Simulation summary

α-cristobalite SiO2(101) with 4.9 single silanols per nm², C atom (in C9H22O4V; bonded to H, O and 2 C; one of 3 alike) of the adsorbed product of the step O-H* + VO(OiPr)3 → O-V(OH)(OiPr)3*, coverage 0.61 per nm² | r²SCAN ΔSCF on r²SCAN+rVV10 geometries (remark: not checked against measurements; the product may have lower forms) | core-level C 1s binding-energy shift (relative to C bonded to H, O and 2 C in gaseous VO(OiPr)3): 0.02 eV | initial-state part of the C 1s shift (relative to C bonded to H, O and 2 C in gaseous VO(OiPr)3): 0.70 eV | final-state (screening) part of the C 1s shift (relative to C bonded to H, O and 2 C in gaseous VO(OiPr)3): -0.68 eV
bare monoclinic ZrO2(-111), C atom (bonded to 3 H and In; C-In 2.19 Å) of intact adsorbed InMe3, coverage 0.75 per nm² | HSE06 ΔSCF on r²SCAN+rVV10 geometries (remark: not checked against measurements) | core-level C 1s binding-energy shift (relative to C bonded to 3 H and In in gaseous InMe3): -0.82 eV
clean β-Si3N4(0001) slab, C atom (in C2H7Si; bonded to 3 H and Si; one of 2 alike) of reacted SiHMe3 (split into C2H7Si (on N and Si) and CH3 (on Si)), surface coverage 0.67 nm⁻² | r²SCAN ΔSCF on r²SCAN+rVV10 geometries (remark: not checked against measurements; the surface is metastable, as it has a lower form; other products may be lower) | core-level C 1s binding-energy shift (relative to C bonded to 3 H and Si in gaseous SiHMe3): -0.02 eV | initial-state part of the C 1s shift (relative to C bonded to 3 H and Si in gaseous SiHMe3): 1.29 eV | final-state (screening) part of the C 1s shift (relative to C bonded to 3 H and Si in gaseous SiHMe3): -1.31 eV
Ir(111)-(2×2) with 0.25 ML of O in fcc sites, C atom (bonded to 2 C and 2 Co) of intact adsorbed dicobalt hexacarbonyl tert-butylacetylene, surface coverage 0.98 nm⁻² | r²SCAN ΔSCF on r²SCAN+rVV10 geometries (remark: not checked against measurements; at best metastable, as a reacted form is lower) | core-level C 1s binding-energy shift (relative to C bonded to 2 C and 2 Co in gaseous CCTBA, after adding the adsorbate-free surface's work function): -0.95 eV